Simulation summary

r²SCAN gives AgScMoO5 (Cccm) a computed minimum direct band gap of 2.32 eV.
r²SCAN gives CrTi3N4 (Pm-3m) a computed energy gap of 0.0 eV.
r²SCAN gives Na5LiB6O12 (P1) a bulk modulus B of 160 GPa.
HSE predicts that Zr3MoN5 (P-1) has a net magnetization of 0.0 μB per atom.
r²SCAN predicts that Nb5Al2C3 (R-3m) has a crystallographic density Dx of 6.63 g/cc, a signed distance to the hull of all other phases (positive above) of 1 meV per atom, an E_coh of 6.84 eV/atom and a total DOS at the Fermi energy of 0.29 per eV per atom.
r²SCAN+rVV10 predicts that SnC (P-3m1) has a V/N of 23 Å³ per atom.
r²SCAN+U predicts that YMoO3 (Pnma) has a V/N of 12 Å³ per atom.
r²SCAN predicts that Rb2Au3In (Pmma) has a crystallographic density Dx of 8.38 g/cc, a signed distance to the hull of all other phases (positive above) of -42 meV per atom, an E_coh of 2.74 eV/atom and a total DOS at the Fermi energy of 0.10 per eV per atom.